r²SCAN predicts that monoclinic Zr3Ti3NbN7 in Cm has a N(E) within ~0.4 eV of EF of 0.386 states/eV per atom.